wurtzite AlN (P63mc), interstitial Al, charge +2, spin 1/2, about C3v symmetry, nucleus: Al with 4 N at 1.83 to 2.21 Å and 1 Al at 2.41 Å, 2.41 Å from the atom with the most spin, mean of 3 alike by HSE06 (remark: this charge is never the stable one) → ²⁷Al nuclear quadrupole coupling constant (NQCC) 18.3 MHz, nuclear quadrupole coupling asymmetry η 0.48, Voronoi atomic spin population ρ 0.044 electrons, Ns↑ − Ns↓ in the atom's PAW sphere -0.002 electrons, net p-electron spin within the atom's projector augmented-wave sphere 0.005 electrons, d-orbital spin population in the atom's PAW sphere 0.012 electrons
amorphous InGaZnO4 of low density (5.53 g/cm³), O atom (of a hydroxyl; neighbours Ga at 1.88 Å (which has 4 O), In at 2.18 Å (5 O); H at 0.988 Å; 0.99 Å from the defect) at interstitial H (charge +1; as a hydroxyl; nearest metals Ga at 2.3 Å, In at 2.8 Å, In at 2.9 Å, In at 3.2 Å and In at 3.3 Å) by LAK ΔSCF on r2SCAN geometries (remark: a learned potential made the glass; without the cell's charged background, about 0.2 eV higher per unit of positive charge) → O 1s core-level shift (CLS) from the mean O binding energy in the pristine film 1.47 eV